- gaseous TaCpCl4, name: tetrachloro(cyclopentadienyl)tantalum: binary-encounter-Bethe (BEB) theory on G0W0 levels//ωB97X-D3(BJ) (remark: not checked against measurements) total cross section for ionization by electron impact at 100 eV 28.8 Å², total cross section for ionization by electron impact at 200 eV 22.4 Å², total cross section for ionization by electron impact at 500 eV 12.9 Å², total cross section for ionization by electron impact at 1000 eV 7.75 Å²
- gaseous GeCl2(NH2)2, name: diaminodichlorogermane: binary-encounter-Bethe (BEB) theory on G0W0 levels//ωB97X-D3(BJ) (remark: not checked against measurements) total cross section for ionization by electron impact at 100 eV 14.7 Å², total cross section for ionization by electron impact at 200 eV 11.5 Å², total cross section for ionization by electron impact at 500 eV 6.63 Å², total cross section for ionization by electron impact at 1000 eV 3.99 Å²